Q: What does CCSD(T)//ωB97X-D3(BJ) give for the gas-phase DEA reaction GeOBr + e⁻ → GeBr + O⁻ (remark: not checked against measurements)?
A: The thermochemical threshold energy at 0 K is 2.72 eV.

Task: estimate the PBE0-D3(BJ)//ωB97X-D3(BJ) result for the gas-phase dissociative electron attachment e⁻ + Ti(OiPr)3 → Ti(OiPr)2⁻ + OiPr (remark: not checked against measurements).
Answer: thermochemical threshold energy at 0 K 4.15 eV

Q: What does B2GP-PLYP-D3(BJ)//ωB97X-D3(BJ) give for the process MoO2Br(g) + e⁻ → MoOBr(g) + O⁺(g) + 2e⁻ (remark: not checked against measurements)?
A: The thermochemical threshold energy at 0 K is 20.15 eV.

Q: What does ωB97M-V//ωB97X-D3(BJ) give for the gas-phase dissociative electron attachment e⁻ + MgH(NMe2) → Mg(NMe2)⁻ + H (remark: not checked against measurements)?
A: The thermochemical threshold energy at 0 K is 1.85 eV.

Q: What does B2GP-PLYP-D3(BJ)//ωB97X-D3(BJ) give for the gas-phase ion-pair formation e⁻ + HfCp2(OH)2 → HfCp(OH)2⁺ + Cp⁻ + e⁻ (remark: not checked against measurements)?
A: The thermochemical threshold energy at 0 K is 7.84 eV.

Task: estimate the r2SCAN-D4//ωB97X-D3(BJ) result for the gas-phase dissociative ionization e⁻ + AlMe2(OSiMe3) → AlMe2 + OSiMe3⁺ (rearranged) + 2 e⁻ (remark: not checked against measurements).
Answer: thermochemical threshold energy at 0 K 11.74 eV

Task: estimate the B2GP-PLYP-D3(BJ)//ωB97X-D3(BJ) result for the gas-phase dissociative electron attachment e⁻ + GaMe(NHtBu) → GaMe + NHtBu⁻ (remark: not checked against measurements).
Answer: thermochemical threshold energy at 0 K 1.22 eV

Q: What does ωB97M-V//ωB97X-D3(BJ) give for the gas-phase dissociative ionization e⁻ + Si(OH)2(OEt)2 → Si(OH)2(OEt) + OEt⁺ (rearranged) + 2 e⁻ (remark: not checked against measurements)?
A: The thermochemical threshold energy at 0 K is 11.59 eV.

Task: estimate the ωB97M-V//ωB97X-D3(BJ) result for the gas-phase dissociative electron attachment e⁻ + TaEt → Ta⁻ + C2H5 (remark: not checked against measurements; an atom's spin-orbit lowering may be too small).
Answer: thermochemical threshold energy at 0 K 2.48 eV

Q: What does PBE0-D3(BJ)//ωB97X-D3(BJ) give for the gas-phase dissociative electron attachment e⁻ + In(Me-amd) → In⁻ + Me-amd (Me-amd: N,N'-dimethylacetamidinato) (remark: not checked against measurements; an atom's spin-orbit lowering may be too small)?
A: The thermochemical threshold energy at 0 K is 2.75 eV.

Q: What does ωB97M-V//ωB97X-D3(BJ) give for the gas-phase ion-pair formation e⁻ + MoCpH2 → MoH2⁺ (rearranged) + Cp⁻ + e⁻ (remark: not checked against measurements)?
A: The thermochemical threshold energy at 0 K is 8.71 eV.

Task: estimate the ωB97M-V//ωB97X-D3(BJ) result for the gas-phase dissociative electron attachment e⁻ + InMe2(O2CH) → InMe(O2CH) + CH3⁻ (remark: not checked against measurements).
Answer: thermochemical threshold energy at 0 K 2.76 eV

Task: estimate the PBE0-D3(BJ)//ωB97X-D3(BJ) result for the gas-phase dissociative ionization e⁻ + Mo(OMe) → Mo + OCH3⁺ (rearranged) + 2 e⁻ (remark: not checked against measurements).
Answer: thermochemical threshold energy at 0 K 10.24 eV

Task: estimate the CCSD(T)//ωB97X-D3(BJ) result for the gas-phase dissociative electron attachment e⁻ + 1,3-C4H6 → CH2CHCCH2 + H⁻ (parent molecule: 1,3-butadiene) (remark: not checked against measurements).
Answer: thermochemical threshold energy at 0 K 3.59 eV

Q: What does PBE0-D3(BJ)//ωB97X-D3(BJ) give for the process MoH2Cl(g) + e⁻ → MoH2⁺(g, rearranged) + Cl(g) + 2e⁻ (remark: not checked against measurements)?
A: The thermochemical threshold energy at 0 K is 11.03 eV.

Task: estimate the CCSD(T)//ωB97X-D3(BJ) result for the gas-phase dissociative electron attachment e⁻ + ZrEtCl → ZrEt + Cl⁻ (remark: not checked against measurements; a ground state's spin is unsure).
Answer: thermochemical threshold energy at 0 K 1.65 eV

Q: What does CCSD(T)//ωB97X-D3(BJ) give for the gas-phase DEA channel W(CO)(PH3) + e⁻ → W(PH3)⁻ (rearranged) + CO (remark: not checked against measurements)?
A: The thermochemical threshold energy at 0 K is -0.56 eV.

Task: estimate the r2SCAN-D4//ωB97X-D3(BJ) result for the gas-phase dissociative ionization e⁻ + TiCp(OMe)3 → Ti(OMe)3⁺ + Cp + 2 e⁻ (remark: not checked against measurements).
Answer: thermochemical threshold energy at 0 K 9.48 eV

Q: What does PBE0-D3(BJ)//ωB97X-D3(BJ) give for electron-impact cracking of NbFCl2 gas to NbFCl⁺ + Cl + 2e⁻ (remark: not checked against measurements)?
A: The thermochemical threshold energy at 0 K is 12.49 eV.

Task: estimate the ωB97M-V//ωB97X-D3(BJ) result for the gas-phase dissociative electron attachment e⁻ + PH2(OEt) → PH(OEt) + H⁻ (remark: not checked against measurements).
Answer: thermochemical threshold energy at 0 K 2.55 eV

Q: What does PBE0-D3(BJ)//ωB97X-D3(BJ) give for the gas-phase dissociative electron attachment e⁻ + 1-C6H12 → CH3CH2CH2CHCHCH2 + H⁻ (parent molecule: 1-hexene) (remark: not checked against measurements)?
A: The thermochemical threshold energy at 0 K is 2.78 eV.

Q: What does ωB97M-V//ωB97X-D3(BJ) give for the gas-phase dissociative ionization e⁻ + TaO(OMe)2 → TaO(OMe) + OCH3⁺ (rearranged) + 2 e⁻ (remark: not checked against measurements; spin-contaminated)?
A: The thermochemical threshold energy at 0 K is 12.13 eV.

Task: estimate the CCSD(T)//ωB97X-D3(BJ) result for the gas-phase dissociative electron attachment e⁻ + PH2(CF3) → PH(CF3) + H⁻ (remark: not checked against measurements).
Answer: thermochemical threshold energy at 0 K 2.78 eV

Q: What does B2GP-PLYP-D3(BJ)//ωB97X-D3(BJ) give for dissociative electron capture by NbO2(OH) in the gas phase giving NbO2 + OH⁻ (remark: not checked against measurements)?
A: The thermochemical threshold energy at 0 K is 3.14 eV.

Task: estimate the ωB97M-V//ωB97X-D3(BJ) result for the gas-phase dissociative electron attachment e⁻ + AlMe2Br → AlMe2⁻ + Br (remark: not checked against measurements).
Answer: thermochemical threshold energy at 0 K 3.67 eV

Task: estimate the PBE0-D3(BJ)//ωB97X-D3(BJ) result for the formation of the Mo(OH)2⁺/O⁻ ion pair in electron collisions with free MoO(OH)2 molecules (remark: not checked against measurements; a ground state's spin is unsure).
Answer: thermochemical threshold energy at 0 K 12.23 eV

Q: What does ωB97M-V//ωB97X-D3(BJ) give for the gas-phase ion-pair formation e⁻ + GaEt2Cl → GaEtCl⁻ + C2H5⁺ + e⁻ (remark: not checked against measurements)?
A: The thermochemical threshold energy at 0 K is 9.05 eV.

Q: What does r2SCAN-D4//ωB97X-D3(BJ) give for the gas-phase dissociative ionization e⁻ + ZrMeF2 → ZrMeF + F⁺ + 2 e⁻ (remark: not checked against measurements; a ground state's spin is unsure)?
A: The thermochemical threshold energy at 0 K is 24.44 eV.

Q: What does B2GP-PLYP-D3(BJ)//ωB97X-D3(BJ) give for the gas-phase dissociative electron attachment e⁻ + TaCl3(OMe) → TaCl2(OMe) + Cl⁻ (remark: not checked against measurements)?
A: The thermochemical threshold energy at 0 K is 0.81 eV.

Q: What does r2SCAN-D4//ωB97X-D3(BJ) give for the gas-phase dissociative ionization e⁻ + InCl2(SMe) → InCl(SMe) + Cl⁺ + 2 e⁻ (remark: not checked against measurements)?
A: The thermochemical threshold energy at 0 K is 16.74 eV.

Q: What does PBE0-D3(BJ)//ωB97X-D3(BJ) give for electron-impact cracking of VOF gas to VF⁺ + O + 2e⁻ (remark: not checked against measurements)?
A: The thermochemical threshold energy at 0 K is 13.63 eV.

Q: What does B2GP-PLYP-D3(BJ)//ωB97X-D3(BJ) give for the gas-phase dissociative ionization e⁻ + AuMe(CO) → AuMe⁺ + CO + 2 e⁻ (remark: not checked against measurements)?
A: The thermochemical threshold energy at 0 K is 10.96 eV.